First-principles data

| crystal | symmetry | case | method | energy of a vacancy of the most electronegative element [eV] | change of the net moment by a vacancy [μB] |
|---|---|---|---|---|---|
| tetragonal Mn$_4$N$_5$Zn | I4/m | point defect V$_\text{N}$[0] | DFT (r2SCAN) | 0.46 | 0.30 |